DFT results

According to r2SCAN, SrBiMnFeO<sub>6</sub> (R3) has a magnetisation with non-collinear order allowed of 0.00 T and an energy gain of the most stable spin configuration, collinear or otherwise, over ferromagnetic alignment of 4 meV per magnetic atom.

At the r2SCAN+U level, Mn<sub>2</sub>FeNbO<sub>6</sub> (R3) shows a magnetisation with non-collinear order allowed of 0.00 T and an energy gain of the most stable spin configuration, collinear or otherwise, over ferromagnetic alignment of 73 meV per magnetic atom.